Simulation summary

| Crystal | System | Functional | Remark | Result |
|---|---|---|---|---|
| Pt on Si's site with added H near the interface of SiO2 on Si(001) (model 3) | 3.4 Å into the Si from interface 1 | HISS | one site in one model; the passivant doesn't stay bonded at the defect; not checked against measurements | binding energy (positive if bound) relative to a free H atom (charge 0 before and after) 2.25 eV |
| oxygen-vacancy–hydrogen complex near the interface of Al2O3-capped GaN(0001) | 1.1 Å into the amorphous Al2O3 from interface 1, the Ga face, (0001), of GaN against Al2O3 | HSE | one site in one model; not checked against measurements | binding energy (positive if bound) relative to a free H atom (charge 0 before and after) 2.09 eV |
| N on Si's site with added H near the interface of SiO2 on Si0.75Ge0.25(001) strained to Si | 8.1 Å into the Si0.75Ge0.25 from interface 1 | r²SCAN | one site in one model; not checked against measurements | binding energy (positive if bound) relative to a free H atom (charge +1 before and after) 2.32 eV |
| B on C's site with added H near the interface of SiO2 on 4H-SiC(11-20) | 2.2 Å into the 4H-SiC from interface 1 | HISS | one site in one model; includes a wider rearrangement of the stack; not checked against measurements | binding energy (positive if bound) relative to a free H atom (charge +1 before and after) 2.23 eV; binding energy (positive if bound) relative to a free H atom (charge 0 before and after) 3.16 eV |
| near-interface In–H complex (In on the Si site) in Si4O5N2/Si(001) | 3.4 Å into the Si from interface 1 | HISS | one site in one model; not checked against measurements | binding energy (positive if bound) relative to a free H atom (charge 0 before and after) 2.75 eV; binding energy (positive if bound) relative to a free H atom (Fermi level at the VBM of Si) 2.75 eV; binding energy (positive if bound) relative to a free H atom (Fermi level at mid-gap of Si) 2.28 eV; binding energy (positive if bound) relative to a free H atom (Fermi level at the CBM of Si) 1.57 eV |
| an O vacancy with added H near the interface of amorphous HfO2 on amorphous SiO2 (model 2) | 0.3 Å into the amorphous HfO2 from interface 1 | HISS | one site in one model; a lower structure may be missing; the passivant doesn't stay bonded at the defect; an unsure charge correction; not checked against measurements | binding energy (positive if bound) relative to a free H atom (Fermi level at the VBM of amorphous HfO2) 5.66 eV; binding energy (positive if bound) relative to a free H atom (Fermi level at mid-gap of amorphous HfO2) 2.48 eV |